surface-fluorinated (-111)-oriented monoclinic HfO2 (fluorine areal density 18.3 nm⁻²), surface Hf atom (bonded to 5 F and 3 O; 2.0 Å below the adsorbate-free surface's top heavy atom) beside intact adsorbed SiMe3(OMe), surface concentration Γ = 0.76 nm⁻²
functional: r2SCAN ΔSCF on r2SCAN+rVV10 geometries
remark: its lab check passed, but had no case like this; the surface is metastable, as it has a lower form; a bond of the surface opens; less sure for a transition metal in a compound
core-level Hf 4f7/2 binding-energy shift (relative to the substrate's own line): 0.78 eV
initial-state part of the Hf 4f7/2 shift (relative to the substrate's own line): 0.45 eV
final-state (screening) part of the Hf 4f7/2 shift (relative to the substrate's own line): 0.33 eV

NH2/NH-terminated β-Si3N4(0001) (6.0 NH2/nm², 6.0 NH/nm²), etch step (*N)2(*NH)SiF + HF(g) → (*N)2SiF2···*NH2 (HF adding across the Si-N back bond (to *NH); biaxially strained by -4%), 1.38 nm² slab model
functional: HSE06-D3(BJ)//r2SCAN+rVV10 with a CCSD(T) cluster correction
remark: r2SCAN+rVV10 missed its lab check on barriers; a lower path may exist
activation barrier (from the adsorbed state): 1.98 eV

Si-O bond breaking by H3PO4(aq) in SiO2 modeled as a Si(OH)3-OSiH3 cluster, with 4 extra explicit water molecules and 1 M etchant, via an associative route other than the lowest route identified
functional: ωB97M-V/SMD//B3LYP-D4
remark: this method missed its lab check
Gibbs energy barrier at 25 °C (largest rise from the reactants or any minimum reached first): 75.6 kJ/mol

Si(111), with one OH on each top Si atom, ordered monolayer of the aminosilane C12H29NSi (O-H* + R-SiMe2(NMe2) → O-SiMe2R* + HNMe2, R = octyl), 2.61 molecules per nm², 1 per cell
functional: optB88-vdW on rev-vdW-DF2 geometries
remark: this kind of calculation missed its lab check; such changes were mostly too negative
change in work function on coating (the step in the vacuum level, with no band bending): -0.20 eV

wurtzite AlN [P63mc], (Li_Al + O_N) complex, charge 0, spin 1/2, about Cs symmetry, nucleus: Al with 4 N at 1.87 to 1.91 Å, 1.89 Å from the atom with the most spin, mean of 2 alike
functional: PBEsol on HSE06 geometries
remark: the isotropic part lacks core polarization
isotropic ²⁷Al hyperfine coupling a: -18.9 MHz
axial ²⁷Al hyperfine coupling b (A∥ = a + 2b): 0.63 MHz

wurtzite BeO, (B_Be + H_i) complex, charge -4, C1 symmetry, local vibrational mode: the 2nd highest of 2, a bend or wag of H across its bond to B
functional: HSE06 at r2SCAN's lattice
remark: the structure may be metastable in r2SCAN
harmonic wavenumber: 1218 cm-1

reaction HfH(cyclo[CCHCHCHCH])(NH)Cl* → Hf(cyclo[CCHCHCHCH])(NH)Cl* + H* on Hf/N-terminated HfN(100)
functional: rev-vdW-DF2
Hf-H distance in the transition state (breaking bond): 3.53 Å
magnitude of the transition state's imaginary frequency (rigid slab): 171 cm-1
net Bader charge on the adsorbate in the transition state: -1.51 e
zero-point correction to the forward barrier: 0.01 eV

Si–Sb bond cleavage in SiF3–SbH2 (cluster model of Sb-doped Si) by aqueous OH⁻, with 3 extra explicit water molecules and 1 M etchant, via an associative route
functional: r2SCAN-D4/SMD//B3LYP-D4
remark: this method missed its lab check
Gibbs energy barrier at 25 °C (largest rise from the reactants or any minimum reached first): 33.8 kJ/mol
log10 of the Eyring rate per bond in s⁻¹ (25 °C, 1 mol/L of etchant): 6.9

InMe3 adsorbed on GaAs(100)-(2×2), ending in As dimers with one H each, coverage 0.78 × 10¹⁴ cm⁻², molecular state
functional: RPBE-D3//r2SCAN+rVV10
remark: not checked against measurements; at best metastable, as a reacted form is lower in r2SCAN+rVV10
adsorption energy (negative if bound): -0.75 eV

Ni2Al3 [P-3m1], Br_i, other low-energy configuration (not the ground-state site), Br next to 6 Al and 1 Ni, Ni host atoms pushed off lattice sites, d = 0.78 Å to nearest ideal Ni site
functional: PBEsol on rescaled r2SCAN geometries
remark: not checked against measurements; the lowest interstitial has a host atom off its site, which may take a high barrier to reach
relative energy (above r2SCAN's most stable site, which has Br next to 7 Al, host Ni displaced off the lattice sites; without zero-point energy): 0.03 eV

Ni3Si [Pm-3m], vacancy-mediated Au diffusion, substitutional on the Ni site, paired with V_Ni
functional: r2SCAN
Bader charge of Au (at the transition state): -0.75 e
magnetic moment of Au (at the transition state): 0.01 μB
relaxation volume (at the transition state): 7.0 Å³
shortest Au-Ni distance (at the transition state): 2.50 Å
shortest Au-Si distance (at the transition state): 2.57 Å

monoclinic ZrO2, Ir_Zr, charge +2, spin 3/2, about C1 symmetry, nucleus: O with 1 Ir at 1.98 Å and 3 Zr at 2.23 to 2.42 Å, 1.98 Å from the atom with the most spin
functional: r2SCAN on HSE06 geometries
remark: in a test radical the isotropic part was over 25% off the all-electron value
isotropic ¹⁷O hyperfine coupling a: -7.07 MHz
axial ¹⁷O hyperfine coupling b (A∥ = a + 2b): 4.33 MHz